DFT results

Task: estimate the r2SCAN-D4//ωB97X-D3(BJ) result for Br-atom loss on electron ionization of gaseous NbBr3 (products: NbBr2⁺ + Br + 2 e⁻) (remark: not checked against measurements).
Answer: reaction threshold energy from thermochemistry at 0 K 11.59 eV

Q: What does ωB97M-V//ωB97X-D3(BJ) give for the gas-phase dissociative ionization e⁻ + MoCp2Br2 → MoCpBr2 + Cp⁺ + 2 e⁻ (remark: not checked against measurements)?
A: The reaction threshold energy from thermochemistry at 0 K is 10.99 eV.

Task: estimate the CCSD(T)//ωB97X-D3(BJ) result for the gas-phase EI fragmentation Zr(SiH3)Cl3 + e⁻ → [Zr(SiH3)Cl2]⁺ (rearrangement ion) + Cl + 2e⁻ (remark: not checked against measurements).
Answer: reaction threshold energy from thermochemistry at 0 K 12.20 eV

Task: estimate the ωB97M-V//ωB97X-D3(BJ) result for the gas-phase dissociative electron attachment e⁻ + AlH2(iPr) → AlH(iPr)⁻ + H (remark: not checked against measurements).
Answer: reaction threshold energy from thermochemistry at 0 K 2.54 eV

Q: What does r2SCAN-D4//ωB97X-D3(BJ) give for electron-impact ion-pair formation of As⁺ and Br⁻ from gas-phase AsBr (remark: not checked against measurements; an atom's spin-orbit lowering may be too small)?
A: The reaction threshold energy from thermochemistry at 0 K is 9.46 eV.

Task: estimate the CCSD(T)//ωB97X-D3(BJ) result for the gas-phase dissociative electron attachment e⁻ + Ta(NtBu)H2 → Ta(NtBu)H⁻ + H (remark: not checked against measurements; spin-contaminated).
Answer: reaction threshold energy from thermochemistry at 0 K 2.13 eV

Q: What does r2SCAN-D4//ωB97X-D3(BJ) give for O-atom loss on electron ionization of gaseous WO2(NH2)2 (products: WO(NH2)2⁺ + O + 2 e⁻) (remark: not checked against measurements)?
A: The reaction threshold energy from thermochemistry at 0 K is 14.36 eV.

Task: estimate the r2SCAN-D4//ωB97X-D3(BJ) result for the gas-phase dissociative ionization e⁻ + GaMe2(PH3) → GaMe(PH3)⁺ + CH3 + 2 e⁻ (remark: not checked against measurements).
Answer: reaction threshold energy from thermochemistry at 0 K 8.43 eV

Q: What does CCSD(T)//ωB97X-D3(BJ) give for the gas-phase electron-impact dissociative ionization SiF2Br + e⁻ → F⁺ + SiFBr + 2e⁻ (remark: not checked against measurements)?
A: The reaction threshold energy from thermochemistry at 0 K is 21.92 eV.

Q: What does CCSD(T)//ωB97X-D3(BJ) give for the gas-phase ion-pair formation e⁻ + RuEt(CO) → Ru(CO)⁻ + C2H5⁺ + e⁻ (remark: not checked against measurements; spin-contaminated)?
A: The reaction threshold energy from thermochemistry at 0 K is 9.33 eV.

Task: estimate the PBE0-D3(BJ)//ωB97X-D3(BJ) result for the gas-phase dissociative electron attachment e⁻ + InMe2(AsH3) → InMe(AsH3) + CH3⁻ (remark: not checked against measurements).
Answer: reaction threshold energy from thermochemistry at 0 K 1.25 eV

Task: estimate the B2GP-PLYP-D3(BJ)//ωB97X-D3(BJ) result for Cl-atom loss on electron ionization of gaseous OsOCl2 (products: OsOCl⁺ + Cl + 2 e⁻) (remark: not checked against measurements; includes a large, rough spin-orbit shift; a ground state's spin is unsure).
Answer: reaction threshold energy from thermochemistry at 0 K 13.18 eV